{"formula": "W2Mo3S9Se", "sg": "Cm", "case": "sheet, 1 layer", "xc": "r2SCAN+D3(BJ)", "mean electron effective mass [electron masses]": 0.41}
{"formula": "ZrPtSe4", "sg": "C2/m", "case": "I substituting for Se (next to 3 Pt), 1 in 24", "xc": "HSE06+D3(BJ)", "computed widest gap near the Fermi level [eV]": 0.350, "computed gap between filled and empty levels [eV]": 0.000}
{"formula": "ScMnFe₄", "sg": "F4̄3m", "case": "neutral iron antisite on the manganese site (FeMn), 24-atom cell", "xc": "r²SCAN", "mean outward shift of the defect site's first shell of neighbours [Å]": -0.019, "largest shift of a host atom [Å]": 0.020}
{"formula": "Nb3Ir", "sg": "Pm-3n", "case": "Na substituting for Ir, 1 in 8", "xc": "r²SCAN", "density of states within about 0.4 eV of the Fermi level [states/eV per atom]": 0.764}
{"formula": "La₂IrRh₃Ga₄", "sg": "C222", "case": "yttrium replacing lanthanum (YLa), 1 in 6", "xc": "r²SCAN", "density of states within about 0.4 eV of the Fermi level [states/eV per atom]": 0.474}
{"formula": "perovskite CaNbO₃", "case": "(001) surface plane, 10.9 Å film", "xc": "HSE06", "density of states within about 0.2 eV of the Fermi level [states/eV per atom]": 0.251}
{"formula": "Ni2SnAs", "sg": "Pmmn", "xc": "r2SCAN+rVV10", "formation energy [eV per atom]": -0.31}
{"formula": "HfCuSi₂", "sg": "P4/nmm", "case": "(100) surface plane, 5.5 Å film", "xc": "r2SCAN+SOC", "work function [eV]": 4.43}
{"formula": "Pb3S2Te", "sg": "P-1", "case": "Br substituting for Te, 1 in 4", "xc": "r²SCAN", "lattice constant a [Å]": 4.371, "lattice constant b [Å]": 7.537, "lattice constant c [Å]": 11.49, "mean distance from the doped site to its 6 nearest neighbours [Å]": 3.262, "change in volume per atom [%]": 0.176}
{"formula": "BeZn₂S₃", "sg": "Imm2", "case": "(010) surface plane, 5.5 Å film", "xc": "r²SCAN", "computed smallest direct gap [eV]": 3.265}
{"formula": "PtTeSe3S", "sg": "P1", "xc": "r2SCAN+rVV10", "mean distance from S to its 3 nearest neighbours [Å]": 2.548}
{"formula": "orthorhombic CoSe2", "sg": "Pnnm", "case": "Al substituting for Co, 1 in 8", "xc": "GGA-PBEsol", "density of states within about 0.4 eV of the Fermi level [states/eV per atom]": 0.677}
{"formula": "Ga₅Al₇", "sg": "C2/m", "case": "(100) surface plane, 13.1 Å film", "xc": "r²SCAN", "mean distance to the nearest neighbour [Å]": 2.801, "distance between the film's outermost nuclei [Å]": 11.63, "shortest distance between two atoms [Å]": 2.768}
{"formula": "SnGe₂Si₉", "sg": "Cm", "case": "bismuth replacing tin (BiSn), 1 in 4", "xc": "HSE06", "computed gap between filled and empty levels [eV]": 0.000}
{"formula": "Co₄Cu", "sg": "I4/m", "case": "(101) surface plane, 8.9 Å film", "xc": "HSE06", "computed band gap [eV]": 0.00}
{"formula": "Fe2Co3Pt4", "sg": "C2/m", "case": "(001) surface, 15.0 Å film", "xc": "GGA-PBEsol", "work function [eV]": 4.64}